Task: estimate the HISS result for iron tribromide (R-3, rhombohedral) (external pressure of 1 GPa).
Answer: calculated VBM–CBM gap 3.0 eV

Task: estimate the TM result for Ag12In3Bi (Im-3m) (remark: doubtful: it includes the strain energy of another functional's geometry).
Answer: enthalpy of formation 0.0 eV atom⁻¹

Task: estimate the r2SCAN+rVV10 result for Ag2Bi2ZrO4Se2 (I4/mmm) (remark: doubtful: it includes the strain energy of another functional's geometry).
Answer: enthalpy of formation -1.5 eV atom⁻¹

Q: What does r2SCAN give for AlCu4Zn (C2/m, monoclinic) (remark: doubtful: it relaxed to a cell whose proportions differ from the given one's by over 8%)?
A: The Debye temperature derived from elastic moduli is 338.3 K.

Task: estimate the PET-OMAD-S (machine-learned potential) result for Ir2Mo3 (P4/mmm, tetragonal).
Answer: volume 15 Å3/atom

Q: What does PET-MAD-S 1.6 (machine-learned potential) give for C2SeTe5Tl4 (C2, monoclinic)?
A: The volume is 32 Å3/atom.

Task: estimate the GFN1-xTB (tight binding) result for Si5Sn (P2/c, monoclinic).
Answer: volume 23 Å3/atom

Task: estimate the r2SCAN result for CdCs4H2Sb2Zn (Pm, monoclinic) (uniaxially strained by +0.5% along [001]).
Answer: volume 38 Å3/atom